With r2SCAN, we obtain for Cr3V2 (I4/mmm) a bulk modulus B0 of 118 GPa.

Calculations on NiMgF5 (P21/c) with r²SCAN+U yield a first-order pressure coefficient of the electronic gap of 10.5 meV/GPa, a calculated band gap volume deformation potential of -0.72 eV, a calculated aV (lowest direct gap) of -0.71 eV, a d ln μ/d ln V of the magnetic moment μ of 0.38 and a bulk modulus of 68.4 GPa.

With HSE06, we obtain for TaHfInO6 (P-31c) a calculated band-gap energy of 4.63 eV.

Calculations on Pa2CsS5 (Immm) with r²SCAN+rVV10 yield a Pa spin moment magnitude (with SOC) of 0.41 μB and a net spin moment μS from a spin-orbit calculation of 0.90 μB per formula unit.

With r²SCAN+rVV10, we obtain for MnHg2Cs2Cl4 (I4/mmm) an E_hull of 86 meV atom⁻¹, an atomization energy per atom of 2.87 eV atom⁻¹, a ρ_calc of 5.34 g/cm^3 and a formation enthalpy with spin-orbit coupling of -1.547 eV atom⁻¹.

Calculations on PaInNa2Te4 (P2/m) with r²SCAN+rVV10 yield an average volume per atom of 31.6 Å³/atom.

Calculations on Rh4FeV3 (Pmc21) with r2SCAN yield a NN V–Fe separation of 2.40 Å, a V–V nearest-neighbor distance of 2.50 Å and a NN V–Rh separation of 2.59 Å.

Calculations on CaTiWP3O12 (Cc) with r²SCAN+U yield an oxygen 2p occupation number per atom of 5.1 and a centre of gravity of the occupied O 2p states with respect to the top of the valence band of -5.53 eV.